| formula | space group | system | method | remark | result | expt. |
|---|---|---|---|---|---|---|
| AlB2-type HfB2 | P6/mmm | - | HSE03 | - | theoretical energy band gap 0.0 eV | band gap 0 eV (a metal, no gap) |
| Ca2PtP | Amm2, #38 | (010)-oriented surface, 4.3-Å-thick slab | HISS | - | average DOS within approximately ±0.2 eV of the Fermi level 0.739 states/eV per atom | - |
| BaSrNiPtPb6 | Amm2 | - | DFT (r2SCAN) | - | ΔE_f -0.4 eV/atom | - |
| TiAl2 | I41/amd | (001) surface, 12.1 Å film | DFT (r2SCAN) | - | mean distance to the closest neighbouring atom 2.723 Å; film thickness (nucleus to nucleus) 10.24 Å; minimum distance between any two atoms 2.686 Å | - |
| Mn2Ni | Pnma | - | DFT-PBEsol | doubtful | unit-cell edge length a 4.971 Å; cell parameter along the b axis 3.473 Å; unit cell dimension c 7.489 Å | - |
| VMo | Pm-3m, #221 | (110)-oriented surface, 12.9-Å-thick slab | vdW-DF3-opt2 | - | specific surface energy 3.0 J/m^2 | - |
| CaZn7O8 | P3m1, #156 | - | MACE-MPA-0 (machine-learned potential) | - | ΔE_f -1.7 eV/atom | - |
| B5P2As2Sb | R3m | neutral As vacancy (site 2 of 2), 30-atom cell | DFT-PBEsol | doubtful: the moment doesn't fit the electron count, so bands are partly filled on this k-mesh | net spin magnetic moment per cell 0.866 Bohr magnetons; max. atomic spin moment m_s 0.075 Bohr magnetons | - |
| RhPd5 | P4/mmm, #123 | (101)-oriented surface, 8.0-Å-thick slab | hybrid DFT (HSE06) | - | average DOS within approximately ±0.2 eV of the Fermi level 1.025 states/eV per atom | - |
| SrMg2Pt | R3m | (11-20) surface, 6.9 Å film | hybrid DFT (HSE06) | - | workfunction 2.8 eV | - |
| Ba2RaAl3Si3H3 | R3, #146 | - | PET-MAD-S 1.6 (machine-learned potential) | - | polycrystalline transverse sound velocity 2.825 km s⁻¹; θ_D^el 332.9 K | - |
| ordered GaP0.875As0.125 | P3m1, #156 | neutral phosphorus vacancy (site 6 of 7), pure-element reservoirs, 48-atom supercell | hybrid DFT (HSE06) | doubtful: it includes the strain energy of another functional's geometry | formation enthalpy 4.0 eV | - |